Calculated properties

Q: What does HSE06+D3(BJ) give for monoclinic TeSe3O8 (Pm, No. 6) (+2% [010] uniaxial strain, lateral dimensions fixed)?
A: The calculated band-gap energy is 4.70 eV.

Task: estimate the HLE17 result for K2Sb2TeSe3 (P1).
Answer: calculated band-gap energy 1.69 eV

Experimentally, unstrained Nb3Sn (A15, Pm-3n) has a band gap of 0 eV (a metal, no gap).
Q: What does HSE06 hybrid DFT give for A15 Nb3Sn (Pm-3n, No. 223) (uniaxial [001] strain of +2.4%)?
A: The calculated band-gap energy is 0.00 eV.

Q: What does GGA-PBEsol give for monoclinic TiMo4Co (C2/m, No. 12)?
A: The calculated band-gap energy is 0.00 eV.

Q: What does r2SCAN meta-GGA give for monoclinic Ag4SnSiS6 (Cm, No. 8)?
A: The calculated band-gap energy is 0.31 eV.

Task: estimate the LDA (VWN) result for W2MoSe6 (P-6m2).
Answer: calculated band-gap energy 0.95 eV

Task: estimate the MVS result for CuGa2AsS2 (I-4m2).
Answer: calculated band-gap energy 0.92 eV

Q: What does TM give for NbIrCuAl5 (P3m1)?
A: The calculated band-gap energy is 0.00 eV.

Task: estimate the DFT-LDA result for Cs2CuBrCl6 (I4/mmm) (+3% shear strain between [001] and [100]).
Answer: calculated band-gap energy 0.65 eV

Q: What does GGA-PBEsol give for trigonal ZrHfGaC (P3m1, No. 156) (same cell size and shape as ZrNbGaC)?
A: The calculated band-gap energy is 0.00 eV.

Q: What does r2SCAN-L give for monoclinic Pd5Ag (C2/m, No. 12)?
A: The calculated band-gap energy is 0.00 eV.

Q: What does r2SCAN+rVV10 give for trigonal Ni3CuAl2 (P3m1, No. 156)?
A: The calculated band-gap energy is 0.00 eV.

Q: What does HSE06@PBE give for monoclinic KH2PO3Se (Cm, No. 8) (under +2.4% shear between [100] and [010])?
A: The calculated band-gap energy is 5.11 eV.

Q: What does HSE06 hybrid DFT give for tetragonal CrMnAl2 (P4/mmm, No. 123)?
A: The calculated band-gap energy is 0.00 eV.

Q: What does HSE06 hybrid DFT give for trigonal Ta2HfGe3C6 (P3m1, No. 156)?
A: The calculated band-gap energy is 0.00 eV.

Task: estimate the HSE06+D3 result for monoclinic C3H3BrN2O3 (P21/m, No. 11).
Answer: calculated band-gap energy 4.31 eV

Q: What does GGA-PBEsol give for monoclinic PdPtB (P2/m, No. 10) (+1.5% biaxial strain parallel to (001))?
A: The calculated band-gap energy is 0.00 eV.

Experiment gives unstrained Ga0.25Al0.75As (alloy, F-43m) a band gap of 2.0 eV (300 K, indirect, Schottky barrier photoresponse).
Q: What does PBEsol+D3(BJ) give for GaAl3As4 (R3m) (-3% biaxial strain in the (0001) plane)?
A: The calculated band-gap energy is 0.96 eV.

Q: What does AM05 give for monoclinic Sn5GeSe6 (C2/m, No. 12)?
A: The calculated band-gap energy is 0.00 eV.

Q: What does LAK give for trigonal Sr2CdZnO2Se2 (P3m1, No. 156)?
A: The calculated band-gap energy is 2.31 eV.

Experimentally, RhAsS (phase not stated) has a band gap of 1.2 eV.
Q: What does HSE06 hybrid DFT give for orthorhombic RhAsS (Pmn21, No. 31)?
A: The calculated band-gap energy is 0.84 eV.

Q: What does GAM give for HfTaO4 (P4/nmm) (at 5 GPa)?
A: The calculated band-gap energy is 0.00 eV.

Q: What does HSE06 hybrid DFT give for monoclinic ordered Sr0.5Ca0.5Sn2 (P2/m, No. 10) (same cell size and shape as BaSrSn4)?
A: The calculated band-gap energy is 0.00 eV.

Q: What does HSE06 hybrid DFT give for cubic Sc3InO (Pm-3m, No. 221)?
A: The calculated band-gap energy is 0.00 eV.